Calculated properties

With r2SCAN meta-GGA, we obtain for Po₂Te [C2] a net magnetic moment μ of 0.00 Bohr magnetons per atom.
Calculations on Li₂Cd(CN₂)₂ [P3̄m1] with HSE06 hybrid DFT yield a net magnetic moment μ of 0.00 Bohr magnetons per atom.
With r2SCAN meta-GGA, we obtain for Hf₄Ti₂RhIr₅Bi₂Sb₄ [P2₁/m] a net magnetic moment μ of 0.00 Bohr magnetons per atom.
With r²SCANh, we obtain for gamma-tristrontium tungstate a net magnetic moment μ of 0.00 Bohr magnetons per atom.